DFT results

Within r2SCAN+rVV10//rev-vdW-DF2, the decomposition of surface-bound CH<sub>3</sub>CH(CH<sub>3</sub>)OH to surface-bound CH<sub>3</sub>C(CH<sub>3</sub>)OH and H on Ir(111) with 11.6 coadsorbed F atoms per nm² (cell cross-section 1.03 nm^2) (remark: the same calculation in rev-vdW-DF2 missed its lab check on clean surfaces' barriers; the barrier may be too low, as DFT didn't follow the whole path) is found to have an energy barrier for the surface reaction from the adsorbed initial state of 0.61 eV.
Within RPBE//rev-vdW-DF2, the reaction Rh(acac)(CO)2* → Rh(CH3C(O)CHC(CH2)O)(CO)2* + H* on Rh(111) precovered with 10.2 O per nm² (1.57 nm² cell, acac: acetylacetonate) (remark: the reactant is unbound in this method, so this means little) is found to have an energy barrier for the surface reaction from the adsorbed initial state of 1.68 eV.
CH<sub>3</sub>N(C)CHCHN(CH<sub>2</sub>)CH<sub>2</sub>(ads) → CH<sub>2</sub>N(CH<sub>2</sub>)CHCH(ads) + CH<sub>3</sub>NC(ads) on δ-Ni<sub>2</sub>Si(100) with Ni termination, axes b < a < c was studied in rev-vdW-DF2 (remark: this method missed its lab check), where its energy barrier for the surface reaction from the adsorbed initial state equals 1.28 eV.
Within RPBE//rev-vdW-DF2, OC(O)CC(O)CF<sub>2</sub>O* → CF<sub>2</sub>C(O)CC(O)O* + O* on Cu(111) is found to have an energy barrier for the surface reaction from the adsorbed initial state of 1.30 eV.
Within RPBE//rev-vdW-DF2, the reaction Al(dmap)Cl* → Al(dmap)* + Cl* on Al-terminated θ-CuAl2(001) (dmap: 1-dimethylamino-2-propoxide) (remark: the surface itself rearranges; an earlier saddle may be higher) is found to have an energy barrier for the surface reaction from the adsorbed initial state of 0.52 eV.
the reaction CH3C(C)CCH3* → CH3C(C)CCH2* + H* on Ru(0001) was studied in RPBE//rev-vdW-DF2, where its energy barrier for the surface reaction from the adsorbed initial state equals 0.42 eV.
CH<sub>2</sub>NC* → CH<sub>2</sub>* + CN* on Mo(110) was studied in rev-vdW-DF2 (remark: this method missed its lab check), where its energy barrier for the surface reaction from the adsorbed initial state equals 0.66 eV.
Within RPBE//rev-vdW-DF2, the dissociation of adsorbed CHCC into adsorbed CH and C2 on the Si-terminated CoSi<sub>2</sub>(111) surface is found to have an energy barrier for the surface reaction from the adsorbed initial state of 1.28 eV.
the reaction SiH3OC(CH3)(CHC(CH3)(O))* → SiH2OC(CH3)(CHC(CH3)(O))* + H* on Sc/Si-terminated ScSi(010) (axes c < a < b) was studied in RPBE//rev-vdW-DF2 (remark: the program warned about an electronic state; a lower, chelated state may have been missed; it probably has a faster way to split), where its energy barrier for the surface reaction from the adsorbed initial state equals 0.50 eV.
Within rev-vdW-DF2, the dissociation of adsorbed SiH<sub>2</sub> into adsorbed SiH and H on the Co/Si-terminated CoSi(100) surface (remark: this method missed its lab check; the top lies below the separated reactants or products) is found to have an energy barrier for the surface reaction from the adsorbed initial state of 0.19 eV.
Within rev-vdW-DF2, the dissociation of adsorbed CH<sub>3</sub>CH<sub>2</sub>CH<sub>2</sub>CH<sub>3</sub> into adsorbed CH<sub>3</sub>CH<sub>2</sub>CH<sub>2</sub>CH<sub>2</sub> and H on the Al/Ni-terminated NiAl(110) surface (remark: this method missed its lab check) is found to have an energy barrier for the surface reaction from the adsorbed initial state of 1.34 eV and an energy of the activated complex relative to the reactant in the gas phase of 0.99 eV.
the dissociation of Al(CH<sub>3</sub>CH(CH<sub>2</sub>)CH<sub>3</sub>)Cl<sub>2</sub>* into Al(CH<sub>3</sub>CH(CH<sub>2</sub>)CH<sub>3</sub>)Cl* and Cl* on Al-terminated Al<sub>3</sub>Ta(110) was studied in RPBE//rev-vdW-DF2, where its energy barrier for the surface reaction from the adsorbed initial state equals 0.38 eV and its energy of the activated complex relative to the reactant in the gas phase equals -0.59 eV.
dissociation of adsorbed SiFI3 into SiFI2* and I* on Si-terminated C54 TiSi2(111) was studied in optB88-vdW//rev-vdW-DF2 (remark: the same calculation in rev-vdW-DF2 missed its lab check), where its energy barrier for the surface reaction from the adsorbed initial state equals 0.15 eV and its energy of the activated complex relative to the reactant in the gas phase equals -0.60 eV.
the ring-opening step cyclo[CCCHCHCH]* → CCHCHCHC* on the Al-terminated Al<sub>3</sub>Ti(110) surface was studied in RPBE//rev-vdW-DF2 (remark: the top lies below the separated reactants or products), where its energy barrier for the surface reaction from the adsorbed initial state equals 0.56 eV.
SiN* → N* + Si* on the Si-terminated (110) surface of Mo<sub>3</sub>Si was studied in rev-vdW-DF2 (remark: this method missed its lab check), where its energy barrier for the surface reaction from the adsorbed initial state equals 0.76 eV.
the reaction CCCC* → 2 C2* on Al-terminated γ-TiAl(110) was studied in rev-vdW-DF2 (remark: this method missed its lab check), where its energy barrier for the surface reaction from the adsorbed initial state equals 0.77 eV.